Computed values

Q: What does DFT-PBE give for Co2FeSi (cobalt iron silicide) (#225)?
A: The average volume per atom is 11.1 Å^3/atom.

Task: estimate the PET-OMat-S+D3(BJ) (machine-learned potential) result for ordered GaTe0.5Se0.5 (#187).
Answer: average volume per atom 27.2 Å^3/atom

Task: estimate the WC result for L10 PdPt.
Answer: average volume per atom 14.8 Å^3/atom

Task: estimate the DFT-PBE result for intermetallic RuFe (#221).
Answer: average volume per atom 13.0 Å^3/atom